DFT results

Within GGA-PBEsol, Al5As2P3 [No. 160] ((0001) in-plane biaxial strain of +0.75%) (remark: without LO-TO splitting) is found to have a highest optical phonon frequency at Γ of 449 1/cm. Within r²SCAN, In3MgBa2 [No. 8] ((001) in-plane biaxial strain of +0.75%) is found to have a lattice strain perpendicular to the (001) planes of -0.439 %. Within GGA-PBEsol, SnHgCu2S4 [No. 121] (uniaxial [110] strain of +1%) (remark: without LO-TO splitting) is found to have a highest optical phonon frequency at Γ of 336 1/cm. Ga2Li2SeTe3 [No. 5] was studied in HSE, where its volume per atom equals 28.2 Å³/atom. Ti2Ge [No. 129] was studied in r²SCAN, where its formation energy equals -0.65 eV per atom. Zn4SSe3 [No. 215] (under an applied pressure of 6 GPa) was studied in r²SCAN, where its volume per atom equals 20.3 Å³/atom. Within r²SCAN, Al4InP4Sb [No. 160] (uniaxial [11-20] strain of +3%) is found to have a lattice constant a of 4.029 Å, a cell length c of 49.17 Å, a mass per unit volume of 3.311 g/cc, a mean NN distance of 2.403 Å, a smallest first-neighbour distance of phosphorus of 2.356 Å and a maximum first-shell bond length around phosphorus of 2.528 Å. CsRbCaClI3 [Imm2] was studied in r²SCAN, where its average high-frequency dielectric constant equals 2.859 and its zero-frequency electronic refractive index (directional average) equals 1.691. Experiment gives unstrained PbO2 (β, P42/mnm) an optical gap of 1.7 eV. rutile PbO2 ((100) in-plane biaxial strain of +2.4%) was studied in HSE12s, where its calculated band gap E_g equals 0.30 eV. Within PET-OMAD-S (machine-learned potential), BaSr3O4 [P63/mmc] is found to have a volume per atom of 17.5 Å³/atom. Within r²SCAN, InAl2B2As5 [No. 8] is found to have a mass per unit volume of 4.742 g/cc, a mean NN distance of 2.232 Å, a lattice constant a of 19.79 Å, a unit cell dimension b of 3.770 Å, a cell length c of 5.525 Å and a β (conventional cell) of 106.2 °. Within BEEF-vdW, Rb3K3Hg3Te2Se [Imm2] (remark: doubtful) is found to have a directional harmonic mean hole mass ⟨1/m_h*⟩⁻¹ of 0.829 m_0. LiSrZnF6 [P312] (+1.5% biaxial strain in the (0001) plane) was studied in HISS, where its calculated band gap E_g equals 0.00 eV. α-CO (under an applied pressure of 1 GPa) was studied in vdW-DF3-opt2, where its volume per atom equals 17.4 Å³/atom. Ga3In2P4Sb [No. 160] ((0001) in-plane biaxial strain of +0.8%) was studied in r²SCAN, where its lattice strain perpendicular to the (0001) planes equals -0.387 %. Ni3IrHf2 [No. 166] was studied in rSCAN (remark: doubtful: it includes the strain energy of another functional's geometry), where its formation energy equals -0.60 eV per atom.